{"formula": "Hf0.5Zr0.5O2, tetragonal, S.G. P42/nmc, cation sites 6.25% Mg and 12.5% Ta", "case": "stress-free, Hf13Zr13Ta4Mg2O64 SQS supercell, one configuration", "xc": "DFT (r2SCAN)", "remark": "the same calculation in r2SCAN+rVV10 missed its lab check; the tetragonal cell is distorted, and is tetragonal only on average", "mean static dielectric constant at fixed strain": 60.8, "lowest principal static dielectric constant at constant strain": 19.5, "middle eigenvalue of the static dielectric tensor at fixed strain": 54.3, "largest principal static dielectric constant at fixed strain": 108.7}
{"formula": "reactant complex of the gas-phase ligand exchange Cu(acac)2 + BCl3 → Cu(acac)Cl + BCl2OC(CH3)(CHC(CH3)(O))", "case": "doublet; acac: acetylacetonate", "xc": "ωB97X-D3(BJ)", "r(B–O) for the bond made in the reaction [Å]": 1.52, "Mayer bond index of the B-O bond that the reaction creates": 0.69}
{"formula": "sinoite (disilicon dinitride oxide)", "case": "B_Si, overall spin moment 2 μB when the defect charge is +1, 1 μB when it is 0", "xc": "DD-r2SCAN", "remark": "such values missed their lab check", "full width at half maximum of the emission band at 0 K for electron capture at charge +1 [eV]": 0.74}
{"formula": "hydroxylated m-HfO2(-111) with 2.3 terminal and 2.3 bridging OH groups per nm²", "case": "band of the bend of OH bonded to two Hf (the 3rd highest in wavenumber of 7 such; 2 modes per cell) at the reacting site before the step O-H* + O-Hf(OH)3* → (O)2Hf(OH)2* + H2O (earlier: HfCl4 binds at O-H and loses Cl as HCl, then H2O replaces the grafted group's Cl with OH, releasing HCl (three times)), lateral cell size 1.3 nm²", "xc": "r2SCAN+rVV10", "remark": "such values missed their lab check in r2SCAN+rVV10", "intensity-weighted mean harmonic frequency [cm^-1]": 834, "harmonic vibrational frequency upon H-to-D isotopic substitution [cm^-1]": 613}
{"formula": "amorphous indium gallium zinc oxide with an atomic ratio of In:Ga:Zn = 1:4:1", "case": "O atom (of a hydroxyl; neighbours Ga at 1.89 Å (which has 3 O), In at 2.22 Å (6 O); H at 0.983 Å; 0.98 Å from the defect) at an O vacancy holding two H (charge +2; as one H on metal and a hydroxyl; the missing O was bonded to 3 Ga; nearest metals Ga at 1.5 Å, Zn at 2.9 Å, Ga at 3.0 Å, Ga at 3.0 Å and Ga at 3.0 Å)", "xc": "LAK ΔSCF on r2SCAN geometries", "remark": "a learned potential made the glass; includes a lasting rearrangement of the glass; without the cell's charged background, about 0.2 eV higher per unit of positive charge", "O 1s BE shift vs. mean O BE of the defect-free film [eV]": 1.03}
{"formula": "α-cristobalite SiO2 (101) with a trimethylsiloxy grafting density of 2.4 nm⁻² and a surface OH density of 2.4 nm⁻²", "case": "B atom (bonded to 3 H, and to O of the surface) of intact adsorbed BH3, adsorbed at an areal density of 0.61/nm²", "xc": "HSE06 ΔSCF on r2SCAN+rVV10 geometries", "remark": "not checked against measurements; one of several forms of this termination; at best metastable, as a reacted form is lower", "ΔBE(B 1s) vs. gas-phase BH3 (reference B bonded to 3 H) [eV]": -3.82}
{"formula": "amorphous indium gallium zinc oxide with an atomic ratio of In:Ga:Zn = 3:2:1", "case": "In atom (bonded to 6 O at 2.13 to 2.28 Å), defect-free, melt-quenched sample 3", "xc": "LAK on r2SCAN geometries", "remark": "such values missed their lab check, which had only other elements; a learned potential made the glass", "C_Q(¹¹⁵In) [MHz]": -105}
{"formula": "N adatom on H-terminated Ge(110), each top Ge atom bearing one H", "case": "areal density of adsorbates: 0.74 nm⁻²", "xc": "ωB97M-V//r2SCAN+rVV10", "remark": "not checked against measurements; at best metastable, as a reacted form is lower in r2SCAN+rVV10; a bond of the surface opens", "ΔE_ads (negative means binding) [eV]": -2.89, "energy of adsorption from half an isolated N2 molecule [eV]": 2.12}
{"formula": "magnesium oxide (MgO)", "sg": "Fm-3m, cubic", "case": "(Sc_Mg + V_Mg) complex, ground-state configuration in each charge state", "xc": "DD-r2SCAN", "remark": "not checked against measurements", "Ω_rel for q = +1 with EF at the valence-band maximum [Å³]": 6.3, "relaxation volume in charge state +1 with the Fermi level at the conduction band minimum [Å³]": 16.7}
{"formula": "clean TiN(100) surface", "case": "ordered monolayer of the alkyne C12H5F17 (R-C≡CH → RCC* + ½ H2, R = 1H,1H,2H,2H-perfluorodecyl), 2.8 molecules/nm², 1 per cell", "xc": "rev-vdW-DF2", "remark": "this kind of calculation missed its lab check", "d_SAM (top uncoated-surface atom to top adsorbate atom, excl. H) [Å]": 12.4}
{"formula": "magnesium substituted for molybdenum at the (112)[1-10] symmetrical tilt grain boundary in C11b-structured MoSi2", "case": "one solute per 0.82 nm² of boundary area", "xc": "DFT (r2SCAN)", "remark": "not checked against measurements", "min E_seg vs. substitutional solute in bulk MoSi2 (E_seg < 0: segregation favored) [eV]": -1.19}
{"formula": "AlN(0001) with 0.75 F per top-layer Al atom", "case": "surface Al atom (bonded to 3 N, and to C of the adsorbate; 1.8 Å below the adsorbate-free surface's top heavy atom; one of 2 alike) beside intact adsorbed SiMe3Cl, adsorbed at an areal density of 1.00/nm²", "xc": "PBEsol ΔSCF on r2SCAN+rVV10 geometries", "remark": "its lab check passed, but had no case like this; the slab has an unscreened polarization field; the slab's own field lowers the top's lines by roughly 0.55 eV against the substrate's; its calibration, in a metal, may not carry over; at best metastable, as a reacted form is lower; a bond of the surface opens", "binding energy Eb of the aluminum 2p3/2 level with respect to the vacuum level of the surface without adsorbates (calibrated to one measured line) [eV]": 80.51}
{"formula": "Σ3 [1-10] symmetric tilt boundary on (112) planes in IrAl with the CsCl structure", "case": "uniaxially strained along the GB normal at 0 K with no lateral relaxation, 40-site bicrystal, minimum width 4.2 Å, GB spacing 12 Å, kinetic-energy cutoff 450 eV, strain from the length of the clean bicrystal", "xc": "DFT (r2SCAN)", "remark": "not fully relaxed", "largest void radius at 15% strain (measured to the nearest nucleus) [Å]": 2.6, "peak sideways sliding between neighbouring atoms at ε = 15% [Å]": 1.6}
{"formula": "amorphous gallium zinc oxide with an atomic Ga:Zn ratio of 1:1", "case": "Zn atom (bonded to 3 O; to 4 O without the defect; 1.89 Å from the defect) at an O vacancy (charge 0; the missing O was bonded to 1 Ga and 3 Zn; nearest metals Zn at 1.6 Å, Zn at 1.6 Å, Zn at 1.9 Å, Ga at 2.2 Å and Ga at 3.2 Å)", "xc": "LAK on r2SCAN geometries", "remark": "such values missed their lab check; a learned potential made the glass", "⁶⁷Zn quadrupole coupling C_Q (eQV_zz/h) [MHz]": 7.3}
{"formula": "O vacancy with 2 N in place of 2 O beside it near the interface of orthorhombic Hf0.5Zr0.5O2(100) on amorphous Al2O3", "case": "depth in a-Al2O3 = 0.7 Å, relative to interface 1", "xc": "hybrid DFT (HSE06)", "remark": "one site in one model; shallow levels aren't counted", "thermodynamically stable charge state at EF = E_VBM of orthorhombic Hf0.5Zr0.5O2 [e]": 2, "stable charge state (EF at CBM of orthorhombic Hf0.5Zr0.5O2) [e]": -2}
{"formula": "bare Mo(110) slab", "case": "N atom (bonded to C and Ta, and to Mo of the surface) of intact adsorbed Ta(NtBu)(NEt2)3, adsorbed at an areal density of 0.65/nm²", "xc": "PBEsol ΔSCF on r2SCAN+rVV10 geometries", "remark": "not checked against measurements", "core-level N 1s binding-energy shift (relative to N bonded to C and Ta in gaseous Ta(NtBu)(NEt2)3, after adding the adsorbate-free surface's work function) [eV]": 0.10}